Simulation summary

hydroxylated (101) face of α-cristobalite (SiO2) bearing 4.9 Q³ silanols per nm², etch step (*O)3SiBr + HF(g) → (*O)3SiF + HBr(g) (HF replacing Br), simulation cell of 1.63 nm² | HSE06-D3(BJ)//r2SCAN+rVV10 with a CCSD(T) cluster correction (remark: r2SCAN+rVV10 missed its lab check on barriers) | E(TS) − E(adsorbed reactants): 1.81 eV | relative TS energy (separated reactants = 0): 1.31 eV | reverse activation barrier with respect to the adsorbed final state: 2.17 eV
(111) CaF2, ligand transfer F* + SiCl4 → Cl* + SiFCl3, which hands Cl to a top Ca atom (originally bonded to 7 F), surface area of 1.52 nm² per cell | ωB97M-V//r2SCAN+rVV10 (remark: r2SCAN+rVV10 missed its lab check on barriers) | forward activation barrier starting from the adsorbed reactant: 0.37 eV | transition-state energy vs. reactants at infinite separation: -0.09 eV | barrier for the reverse step, starting from an intermediate: 1.14 eV | E_a,overall (largest rise from any state to a later one, incl. desorption): 0.50 eV
Si(100)-(2×1), with one H on each dimer atom, etch step H2O2(g) → H2O (near the surface, with no covalent bond to it) + O (on a further Si and its neighbour Si), with the surface's Si-Si parted (the first reaction of H2O2 near the Si-Si dimer bond of (*Si)2(*SiH)SiH; biaxially strained by +2%), 1.23 nm² cell | RPBE//r2SCAN+rVV10 (remark: r2SCAN+rVV10 missed its lab check on barriers; another bond may react more easily) | E(TS) − E(adsorbed reactants): 0.88 eV | relative TS energy (separated reactants = 0): 0.99 eV | energy barrier for the reverse reaction: 4.97 eV | overall activation energy (maximum energy increase from any state to any subsequent state): 0.99 eV
a-HfO2 with a surface OH coverage of 6.7 per nm², reaction HfCp2Cl2 → Hf(C5H5)2Cl* + Cl* (HfCp2Cl2 = dichlorobis(cyclopentadienyl)hafnium), A = 1.19 nm² per cell | ωB97M-V//r2SCAN+rVV10 (remark: r2SCAN+rVV10 missed its lab check on barriers; a lower path may exist; one patch of a glass that a learned potential made) | E_TS − E_IS, with the adsorbed state as initial state (IS): 0.60 eV | E_TS − E(separated reactants): -0.91 eV
otherwise H-covered Si(110), reaction SiH3* + H* → SiH2* + H2(g) (elimination from an adsorbed fragment; the group's H leaves with the other site's H) at two bonded surface atoms (Ge-SiH3 and Ge-H), 1.25 nm² cell | r2SCAN+rVV10 (remark: not checked against measurements; may be too high, as the path was followed without spin) | forward reaction barrier, E_a,fwd: 2.28 eV
amorphous Al2O3 with 7.2 OH per nm², reaction C6H5FN* + H* → FC6H4NH2 at a full inhibitor layer of FC6H4NH2 (bound by FC6H4NH2 + OH* → C6H5NF* + H2O; 3.6 per nm²), 1.11 nm² cell | rev-vdW-DF2//r2SCAN+rVV10 (remark: r2SCAN+rVV10 missed its lab check on layers' densities and losses; one patch of a glass that a learned potential made; the slab has a lower form) | activation energy (E_act): 0.78 eV | reaction energy with products adsorbed: 0.23 eV | reaction energy with products at infinite separation: 1.27 eV | desorption energy of the gaseous by-product: 1.03 eV
clean Cu(111) surface, reaction TiBr4 → TiBr3* + Br*, A = 0.88 nm² per cell | RPBE//r2SCAN+rVV10 (remark: r2SCAN+rVV10 missed its lab check on barriers; a lower path may exist; a structure isn't fully relaxed) | E_TS − E_IS, with the adsorbed state as initial state (IS): 0.10 eV | E_TS − E(separated reactants): 0.63 eV
β-Si3N4(0001) with mixed OH/NH termination (6.0 and 6.0 groups per nm², respectively), reaction O-H* + Hf(NMe2)4 → O-Hf(NMe2)3* + HNMe2 (Hf(NMe2)4 = tetrakis(dimethylamido)hafnium), A = 1.50 nm² per cell | ωB97M-V//r2SCAN+rVV10 (remark: r2SCAN+rVV10 missed its lab check on barriers; a lower path may exist; the slab has a lower form) | E_TS − E_IS, with the adsorbed state as initial state (IS): 0.19 eV | E_TS − E(separated reactants): -0.86 eV
H-terminated Ge(100)-(2×1), one H per surface dimer atom, reaction Ge-H* + SiH2Cl2 → Ge-Cl* + SiH3Cl, A = 1.28 nm² per cell | optB88-vdW//r2SCAN+rVV10 (remark: r2SCAN+rVV10 missed its lab check on barriers) | E_TS − E_IS, with the adsorbed state as initial state (IS): 1.16 eV | E_TS − E(separated reactants): 0.78 eV
bare Mo(110), reaction ZnEt2 → ZnC2H5* + C2H5* (ZnEt2 = diethylzinc), 1.12 nm² cell | r2SCAN+rVV10 (remark: this method missed its lab check on barriers; from a constrained structure, not a true saddle) | E_TS − E_IS, with the adsorbed state as initial state (IS): 2.26 eV | E_TS − E(separated reactants): 0.22 eV
4H-SiC(0001), with one OH on each top Si atom, etch step (*C)3Si(OH) + HF(g) + HF(g) → (*C)3SiF + HF(g) + H2O(g) (HF replacing OH, with a second HF as the proton's relay), surface area of 0.98 nm² per cell | RPBE//r2SCAN+rVV10 (remark: r2SCAN+rVV10 missed its lab check on barriers; on the hexagonally stacked one of this polytype's two terraces) | forward activation barrier starting from the adsorbed reactant: 2.31 eV | transition-state energy vs. reactants at infinite separation: 1.91 eV | reverse barrier height referenced to the adsorbed products: 2.55 eV
Ir(111), with a quarter layer of O in fcc hollows (2×2), reaction RuCp2 → C10H9Ru* + H* (dissociative adsorption), A = 1.02 nm² per surface cell | RPBE//r2SCAN+rVV10 (remark: r2SCAN+rVV10 missed its lab check on barriers; a higher saddle may lie on the way; the saddle covers only a later part of the step) | energy barrier measured from the start of the path: 0.06 eV | saddle-point energy relative to the separated reactants: 0.63 eV | activation energy for the back reaction: -0.04 eV | overall activation energy, largest rise from any state to a later one: 0.68 eV
H-covered Si0.75Ge0.25(001)-2×1, strained to the lattice of Si (−1.0%), reaction SiCl2(g) + H* → SiHCl2* (insertion in a surface bond) at a surface Si atom, 2.36 nm² cell | ωB97M-V//r2SCAN+rVV10 (remark: not checked against measurements; one random arrangement of the alloy) | surface reaction barrier from the adsorbed reactant, E_act: 0.84 eV | saddle-point energy relative to the separated reactants: 0.28 eV | activation energy for the back reaction: 2.07 eV | overall activation energy, largest rise from any state to a later one: 0.84 eV
Cu2O(100) with a bridging OH density of 5.6 nm⁻², as a model of the native oxide on Cu, reaction AcOH → OAc* + H* (by O-H scission; AcOH = acetic acid), A = 1.43 nm² per cell | r2SCAN+rVV10 (remark: this method missed its lab check on barriers) | E_TS − E_IS, with the adsorbed state as initial state (IS): 0.49 eV | E_TS − E(separated reactants): -0.46 eV
OH-covered wurtzite ZnO(0001) with 5.6 bridging OH groups per nm², reaction O-H* + SnMe(NMe2)3 → O-SnMe(NMe2)2* + HNMe2 (first ligand exchange), A = 1.08 nm² per surface cell | rev-vdW-DF2//r2SCAN+rVV10 (remark: r2SCAN+rVV10 missed its lab check on barriers; the polar slab has an unscreened field) | surface reaction barrier from the adsorbed reactant, E_act: 0.28 eV | saddle-point energy relative to the separated reactants: -1.34 eV | E_b,rev referenced to the adsorbed products: 0.48 eV | E_a,overall incl. desorption (largest energy increase from any state to a later one): 0.41 eV
a-Ta2O5 with a surface OH coverage of 4.7 per nm², reaction O-H* + Ru(EtCp)2 → O-Ru(EtCp)* + EtCpH (Ru(EtCp)2 = bis(ethylcyclopentadienyl)ruthenium) at a full inhibitor layer of (dimethylamino)trimethylsilane (bound by SiMe3(NMe2) + H* → SiC3H9* + C2H7N; 3.9 per nm²), A = 1.27 nm² per cell | HSE06-D3(BJ)//r2SCAN+rVV10 (remark: not checked against measurements; crowded by its periodic images; from a constrained structure, not a true saddle; one patch of a glass that a learned potential made; the slab has a lower form) | E_TS − E_IS, with the adsorbed state as initial state (IS): 7.17 eV